Calculated properties

r²SCAN gives Ba2PtAg3In4 [P-4m2] a width of hyperbolic range of 0.00 eV and a mean interband ε2 from 800 to 2500 nm of 37.
r²SCAN gives Ba₂Pd₅Si₄ [Cmce] a width of hyperbolic range of 0.00 eV and a mean interband ε2 from 800 to 2500 nm of 23.